DFT results

## BaAs (Immm)
r²SCAN+rVV10 results
heat of formation: -1.25 eV per atom